Computed values

r2SCAN+rVV10 predicts that clean AlN(101̄0) with adsorbed PH₃ (coverage 1.08 per nm², intact) has a minimum P-Al distance between adsorbate P and surface Al of 2.51 Å and a largest P-H bond length change upon adsorption of -0.015 Å.

r²SCAN predicts that the O self-interstitial in monoclinic HfO₂ in P2₁/c, No. 14 (net spin 0 μB at charge +2 and 1 μB at charge +1) (remark: one charge would lose its carrier to a band; from an extrapolated curve; such values missed their lab check) has a Franck–Condon energy EFC in final charge state +2, from the ground-state geometry of initial charge state +1 of 0.80 eV and a mean number of phonons emitted (Huang–Rhys factor) on relaxing in charge state +2 from the charge +1 geometry of 17.

HISS predicts that C on Si's site next to interstitial H in diamond cubic Si in Fd-3m (net spin 0 μB at charge +1 and 1 μB at charge 0) (remark: such values missed their lab check) has a photon energy of vertical emission on electron capture at charge +1, if radiative of 0.98 eV, a vertical optical ionization energy, electron to the conduction band, initial charge state 0 of 1.20 eV, an Eem for hole capture at q = 0 (vertical, if radiative) of 0.22 eV and a vertical excitation energy from the VBM to the defect level, initial charge state +1 of 0.44 eV.

r²SCAN gives SiO2 in P3121 (α-quartz structure, in uniaxial strain normal to (10-10), lateral lattice held) (remark: past the peak, where the crystal may have given way) a true tensile stress at 37.5% strain of 51.7 GPa.

LAK on r2SCAN geometries gives an O atom (bonded to 3 In; 2.81 Å from the defect) at interstitial H (charge -1; as H on metal; nearest metals In at 1.8 Å, In at 1.9 Å, Zn at 2.9 Å, In at 3.0 Å and Zn at 3.4 Å) in amorphous In-Zn oxide (In:Zn = 2:1) (remark: such values missed their lab check; a learned potential made the glass; usually not the lowest form at this charge) a C_Q(¹⁷O) of 4.82 MHz.

r²SCAN gives an O atom (bonded to 1 Ga and 3 Zn; 3.72 Å from the defect) at interstitial H (charge -1; as a hydroxyl; nearest metals Zn at 2.6 Å, Ga at 2.7 Å, In at 2.7 Å, Zn at 2.8 Å and Ga at 2.8 Å) in non-crystalline InGaZnO₄ (remark: such values missed their lab check; a learned potential made the glass; metals trap two of the electrons, and in HSE06 such forms are almost never as stable as charge +1) a C_Q(¹⁷O) of -3.31 MHz and a ηQ of 0.42.

harmonic transition-state theory on optB88-vdW//rev-vdW-DF2 gives the reaction MoCp(CO)(NO)* → MoCp(CO)* + NO* on Mo(111) (remark: the same calculation in rev-vdW-DF2 missed its lab check on barriers; the saddle has no imaginary mode on a rigid slab) a log10 of the forward rate constant in s⁻¹ at 200 °C of 9.4, a log10 of the forward rate constant in s⁻¹ at 300 °C of 9.9, a log10 of the forward rate constant in s⁻¹ at 400 °C of 10.2 and a log10 of the reverse rate coefficient in s⁻¹ per surface site at 300 °C, for unit coverages of the reacting species of 9.5.

PBE0-D3(BJ)//ωB97X-D3(BJ) predicts that neutral loss of OH on electron ionization of gaseous Re(OH)₃ (products: Re(OH)₂⁺ + OH + 2 e⁻) (remark: not checked against measurements; includes a large, rough spin-orbit shift; a ground state's spin is unsure) has a 0 K thermochemical limit for the reaction of 11.60 eV.

transition-state theory on r2SCAN+rVV10 predicts that HfCl4 adsorbed on a full inhibitor layer of aniline (bound by aniline + OH* → C6H6N* + H2O; 2.7 per nm²), less one molecule per cell, on amorphous MoO₃ slab with a surface OH density of 4.1 per nm², modeling the native oxide on molybdenum (1.46 nm² cell, gas at 10 Pa) (remark: not checked against measurements; one patch of a glass that a learned potential made; with estimated vibrations) has a log₁₀ of the equilibrium fractional surface coverage of the undissociated molecule at 250 °C, reactions excluded of -0.6.

transition-state theory on rev-vdW-DF2//r2SCAN+rVV10 predicts that the reaction O-H* + Ru(tmm)(CO)3 → O-Ru(CO)3(tmm·H)* (Ru(tmm)(CO)3 = tricarbonyl(trimethylenemethane)ruthenium) at a full inhibitor layer of acetylacetone (enol) (bound by Hacac + OH* → C5H7O2* + H2O; 2.8 per nm²) on Cu₂O(100) with bridging OH at an areal density of 5.6/nm², standing in for copper's native oxide (1.43 nm² cell, gas at 10 Pa) (remark: not checked against measurements; a higher saddle may lie on the way; from a constrained structure, not a true saddle; the product can fall back, so it assumes a further step that takes 1 s; the true top may be higher; with estimated vibrations) has a log10(r_net / s⁻¹) per site at 150 °C, competing reactions neglected of -39.8, a log10(r_net / s⁻¹) per site at 250 °C, competing reactions neglected of -34.8 and a log10(r_net / s⁻¹) per site at 350 °C, competing reactions neglected of -31.5.

a mean-field microkinetic model on optB88-vdW//rev-vdW-DF2 (worse than guessing on published processes) predicts that thermal ALD of NiSi on Ni/Si-terminated NiSi(111) using NiCl₂, SiH₄ and H₂ in sequence (doses: 10 Pa for 2 s then 100 Pa for 10 s then 100 Pa for 10 s, with 5 s purges) (remark: this model missed its lab check; growth from the precursor alone may be false; some by-products' volatility is assumed; a dose's limit may be the assumed depth at some temperatures) has a high-temperature end of the ALD window for a scan from 50 to 400 °C of 250 °C.

PBE0-D3(BJ) gives the gas-phase reaction MoBr4 → MoBr3 + Br (remark: not checked against measurements) a ΔHr(T = 298 K) of 278.6 kJ mol⁻¹ and a molar reaction entropy at 298 K, 1 bar of 142 J/(mol K).

harmonic transition-state theory on rev-vdW-DF2 gives cleavage of hydrogen from surface-bound CH₃CHCH₂, with CH₃CHCH and H both staying adsorbed, on tetragonal MoSi₂(112) terminated by silicon (remark: this method missed its lab check on barriers; the surface itself rearranges) a log10 of the forward rate constant in s⁻¹ at 200 °C of 1.8, a log10 of the forward rate constant in s⁻¹ at 300 °C of 3.8, a log10 of the forward rate constant in s⁻¹ at 400 °C of 5.1, a log10 of the reverse rate coefficient in s⁻¹ per surface site at 300 °C, for unit coverages of the reacting species of 2.1 and a reactive sticking coefficient at 300 °C (log10) of -3.6.

ωB97X-D3(BJ) gives gaseous Ph (name: phenyl radical) a zero-point energy of 2.398 eV.

RPBE on rescaled PBEsol geometries predicts that the step along [-12-10] on the (10-10) surface of Ru in P63/mmc (unreconstructed, terrace ending in a close pair of planes, one layer high, from the vicinal (20-21) surface with terraces 8.5 Å wide, second lowest-energy edge termination in PBEsol, whose least coordinated atom is Ru with 6 neighbours) (remark: such dipoles came out smaller than the few measured ones) has a step dipole moment per repeat unit (positive when it reduces the work function) of 0.284 D.

r2SCAN on HSE06 geometries gives a C interstitial in m-ZrO₂ (charge +1, spin 1/2, about C1 symmetry, nucleus: Zr with 7 O at 2.08 to 2.24 Å and 1 C at 2.39 Å, 2.39 Å from the atom with the most spin) (remark: this charge is never the stable one; the isotropic part lacks core polarization; in a test radical the isotropic part was over 25% off the all-electron value) an axial hyperfine parameter b of ⁹¹Zr (defined by A∥ = a + 2b) of -5.61 MHz.

HSE06 predicts that near-interfacial O_i defect in an a-HfO₂/a-InGaZnO₄ stack (1.4 Å into the amorphous InGaZnO4 from interface 1, bonded to 1 O at charge +2, bonded to 1 Ga + 3 Zn at charge -2) (remark: one site in one model; the defect moves or rebonds away from this site) has a net spin moment, q = 0 of 0.00 μ_B, a d_min of the O atom (bond to Ga, q = 0) of 1.837 Å and an atomic charge of O in the intrinsic atomic orbital basis, charge state 0 of -1.10 e.

r²SCAN gives InGaZnO₄ (R3m) containing 1.4×10²¹ cm⁻³ of Ti_Ga defects (11.1% of Ga sites) (crystal with Ga and Zn in separate layers, periodic array of neutral dopants, at the undoped r2SCAN lattice, no spin-orbit coupling) (remark: the same calculation in HSE06 missed its lab check) a c-axis optical effective mass of the undoped host at the same electron density in the rigid-band approximation of 0.519 m_0 and an optical effective mass perpendicular to the c axis (undoped host, rigid bands, same electron concentration) of 0.444 m_0.

BEEF-vdW on rescaled rev-vdW-DF2 geometries gives outward C diffusion at Nb(110) (1.6 C atoms/nm², from its most stable site up to 2.15 Å deep to that on the surface) an overall barrier height excluding zero-point energy of 1.14 eV.

dielectric-dependent range-separated hybrid r2SCAN predicts that Ag on Pt's site in free-standing monolayer 1T-PtSe2 has a thermodynamically stable charge state with the Fermi level at mid-gap of 0.00 e, a highest thermodynamically stable charge state of 1 e and a most negative thermodynamically stable charge of -1 e.

r2SCAN+rVV10 predicts that hydroxylated rutile SnO2(110), with 4.7 terminal OH and 4.7 bridging OH per nm², after adsorbing 1.6 HCl per nm² (1.29 nm² cell) (remark: from a provisional projection; sensitive to the slab's thickness) has an average Sn-O back-bond ICOHP before surface modification (bonds that stay intact, surface Sn that receives 1 added Cl) of -4.54 eV and an ICOHP_avg,after of retained Sn–O back bonds for surface Sn coordinated by 1 added Cl of -4.64 eV.

r2SCAN-D4//ωB97X-D3(BJ) gives the gas-phase DEA channel VO(OH) + e⁻ → VO + OH⁻ (remark: not checked against measurements) a 0 K thermochemical limit for the reaction of 2.64 eV.

r²SCAN gives an In atom (bonded to 6 O; 3.33 Å from the defect) at interstitial H (charge +1; as a hydroxyl; nearest metals In at 2.4 Å, In at 2.4 Å, In at 2.8 Å, In at 2.9 Å and In at 3.3 Å) in amorphous In2O3 (remark: such values missed their lab check, which had only other elements; a learned potential made the glass) a ¹¹⁵In quadrupole coupling C_Q (eQV_zz/h) of 183 MHz and a ηQ of 0.19.

HSE06 ΔSCF on r2SCAN+rVV10 geometries gives a Si atom (in C2H6Si; bonded to 2 C, and to 2 O of the surface) of the adsorbed product of the step O-H* + O-SiMe2(NMe2)* → (O)2SiMe2* + HNMe2 (earlier: SiMe2(NMe2)2 binds at O-H and loses NMe2 as HNMe2) on hydroxylated α-Al₂O₃(0001) termination with 15.3 μ-OH/nm² (coverage 0.73 per nm²) (remark: not checked against measurements; the product may have lower forms) a change in Si 2p3/2 binding energy from that of Si bonded to 2 N and 2 C in bis(dimethylamino)dimethylsilane (BDMADMS) vapour of -0.77 eV.

HSE06 predicts that O on N's site next to Si on N's site in beta-Si3N4 in P63/m (in its lowest form at each charge) (remark: the supercell may bias an open shell's anisotropy; not checked against measurements) has a Fermi level above EV at which the stable charge state changes between 0 and -1, for a hydrostatic volume change of -1.5% of 4.111 eV, a Fermi level above EV at which the stable charge state changes between 0 and -1, for a hydrostatic volume change of +1.5% of 3.825 eV, a thermodynamic transition level ε(0/-1) relative to the valence band maximum under -2% biaxial strain in the (001) plane of 3.901 eV, a thermodynamic transition level (0/-1) relative to the valence band maximum, uniaxial stress along [100] giving -1% strain, energetically preferred orientation of 4.041 eV and a thermodynamic transition level (0/-1) relative to the valence band maximum, uniaxial stress along [100] giving +1% strain, energetically preferred orientation of 4.030 eV.

B2GP-PLYP-D3(BJ)//ωB97X-D3(BJ) gives gaseous Ru(Me-amd)(CO)⁺ (triplet, cation of: carbonyl(N,N'-dimethylacetamidinato)ruthenium) a singlet–triplet electronic energy gap (ES − ET) of 0.06 eV.

PBEsol predicts that anatase TiO₂:Ga,Mo (2 Ga and 1 Mo at Ti sites, 8-formula-unit cell) (lowest arrangement found, stress-free) (remark: the same calculation in r2SCAN+rVV10 missed its lab check; these methods wrongly put other TiO2 phases below rutile) has a total energy with respect to the rutile phase of -15.8 meV per formula unit.

PBEsol gives P42/nmc ZrO₂ containing 6.25 cation% Ge and non-compensating O vacancies on 3.12% of the O sublattice (stress-free, one quasi-random Zr30Ge2O62 cell) (remark: the same calculation in r2SCAN+rVV10 missed its lab check) an energy above the polar orthorhombic phase (Pca2_1) of -12.7 meV per formula unit.

LAK on r2SCAN geometries gives an O atom (bonded to 1 In, 1 Ga and 2 Zn at 1.87 to 2.31 Å) in amorphous oxide with a metal composition of In:Ga:Zn = 3:1:1 (defect-free, quenched sample 3) (remark: such values missed their lab check; a learned potential made the glass) a C_Q(¹⁷O) of 3.25 MHz.

transition-state theory on optB88-vdW//r2SCAN+rVV10 gives the reaction Mo(MeCp)(CO)2(NO) → O* + C8H7MoNO2* (Mo(MeCp)(CO)2(NO) = dicarbonyl(methylcyclopentadienyl)(nitrosyl)molybdenum) on bare TiN(100) (1.16 nm² cell, gas at 10 Pa) (remark: r2SCAN+rVV10 missed its lab check on sticking probabilities) a log10(r_net / s⁻¹) per site at 150 °C, competing reactions neglected of 4.2, a log10(r_net / s⁻¹) per site at 250 °C, competing reactions neglected of 4.2, a log10(r_net / s⁻¹) per site at 350 °C, competing reactions neglected of 4.1 and a log10(r_net / s⁻¹) per site at 450 °C, competing reactions neglected of 4.1.

ωB97M-V without VV10//ωB97X-D3(BJ) predicts that gaseous SiPh(OMe) (name: methoxo(phenyl)silicon) has a permanent dipole moment (PDM) of 0.72 D.

LDA predicts that wurtzite-type AlN with erbium substituted on 4.17% of the cation sites (stress-free, one quasi-random Al46Er2N48 cell) has an open-circuit LA velocity along c, vL^D of 10.05 km s⁻¹.